DFT results

TlScAlF7 (space group P21, #4) by r²SCAN+rVV10 → net magnetic moment 0.0 μB/atom
Na2LiCuS2 (space group P-42m, #111) by r²SCAN+rVV10 → net magnetic moment 0.0 μB/atom
RbFeTi3O8 (space group Amm2, #38) by DFT-r2SCAN → net magnetic moment 0.0 μB/atom
LiRhCd2 (space group Fm-3m, #225) by DFT-r2SCAN → net magnetic moment 0.0 μB/atom
Na2Pb2O3 (space group I213, #199) by DFT-HSE06 → net magnetic moment 0.0 μB/atom
MnVTe2 (space group P-3m1) by DFT-r2SCAN → net magnetic moment 0.0 μB/atom
Rh2NbGa (space group Fm-3m) by DFT-PBE → net magnetic moment 0.0 μB/atom
Cd2HfSnO6 (space group R3, #146) by r²SCANh → net magnetic moment 0.0 μB/atom
La3SbSe3 (space group R3c, #161) by r²SCAN+rVV10 → net magnetic moment 0.0 μB/atom
KLiBe2As2 (space group P-3m1) by DFT-r2SCAN → net magnetic moment 0.0 μB/atom
LiYNi4B4 (space group C2) by DFT-r2SCAN → net magnetic moment 0.0 μB/atom
Fe2NiPt2 (space group C2/m, #12) by DFT-r2SCAN → net magnetic moment 1.6 μB/atom
Ca2MnTcO6 (space group P21/m, #11) by r²SCAN+U (remark: the magnetic order is undecided) → net magnetic moment 0.3 μB/atom
HgIn2GeTe4 (space group I-42m, #121) by r²SCAN+rVV10 → net magnetic moment 0.0 μB/atom
BaWSiN4 (space group I-4, #82) by DFT-PBE → net magnetic moment 0.0 μB/atom
YIrSbO (space group P4/nmm, #129) by DFT-r2SCAN → net magnetic moment 0.0 μB/atom
Fe5(OH)4F6 (space group P-1, #2) by r²SCAN+U → net magnetic moment 0.6 μB/atom
Ca2FeGaO5 (space group Ima2, #46) by DFT-r2SCAN → net magnetic moment 0.0 μB/atom
LaCu4Fe3O12 (space group Im-3, #204) by r²SCAN+U → net magnetic moment 0.0 μB/atom
LaPt2O4 (space group I41/a) by DFT-PBEsol → net magnetic moment 0.0 μB/atom
C40 vanadium disilicide by DFT-PBE → net magnetic moment 0.0 μB/atom
Tl2Ba2W3O12 (space group P1, #1) by DFT-PBEsol → net magnetic moment 0.0 μB/atom
Mg5Ag (space group Amm2, #38) by DFT-r2SCAN → net magnetic moment 0.0 μB/atom
SrCaPb (space group P-62m, #189) by DFT-r2SCAN → net magnetic moment 0.0 μB/atom